* GaSCl (P2₁/m, #11): optPBE-vdW (remark: without LO-TO splitting) top optical phonon 415 cm-1
* NaO2Cl (Cmcm): r²SCAN+D4 (remark: without LO-TO splitting) top optical phonon 827 cm-1
* LiVCoAl (F4̄3m, #216), (001) biaxial strain, ε∥ = +2.4%, ε⊥ = 0: PET-OMat-S (machine-learned potential) (remark: without LO-TO splitting) top optical phonon 485 cm-1
* Ba₂AgAuO₄ (C2/m, #12): CAM-B3LYP (remark: without LO-TO splitting) top optical phonon 628 cm-1